First-principles data

| formula | space group | theory | result |
|---|---|---|---|
| YAgSeS | Cmm2, #35 | r2SCAN meta-GGA | single-axis rms displacement u_rms (Ag, 0 K) 0.052 angstrom; single-axis rms displacement u_rms (Y, 0 K) 0.042 angstrom; single-axis rms displacement u_rms (Se, 0 K) 0.043 angstrom; single-axis rms displacement u_rms (S, 0 K) 0.053 angstrom |
| BiCr₃(BO₃)₄ | R32, #155 | r2SCAN+U | single-axis rms displacement u_rms (Bi, 0 K) 0.031 angstrom; single-axis rms displacement u_rms (Cr, 0 K) 0.035 angstrom; single-axis rms displacement u_rms (B, 0 K) 0.050 angstrom; single-axis rms displacement u_rms (O, 0 K) 0.055 angstrom |